DFT results

HSE06 on r2SCAN geometries predicts that Si-doped GaP (F-43m, 7.7×10²⁰ cm⁻³, 3.12% of P sites substituted) (periodic array of neutral dopants, at the undoped r2SCAN lattice, no spin-orbit coupling) (remark: not checked against measurements) has a number of free holes per dopant of 1 and a calculated band gap of the undoped host of 2.262 eV.